Within r²SCAN+rVV10, a vacuum-separated HfO2 (001) slab containing 6 cation planes and constructed from the tetragonal structure (space group P42/nmc) (Miller indices refer to a 3.6 × 3.6 × 5.2 Å cell, 1 O per 25 Å² cell on each surface replaced by 2 Cl each) (remark: not checked against measurements) is found to have an E(parent bulk) − E(monoclinic P21/c bulk) of 127.8 meV per cation.
Within PBEsol on r²SCAN+rVV10 geometries, a free-standing cubic (P-43m) ZrO2(111) slab with 8 cation layers (adsorbates: none, symmetry: constrained) (remark: not checked against measurements) is found to have an E(parent bulk) − E(monoclinic P21/c bulk) of 100.1 meV per cation.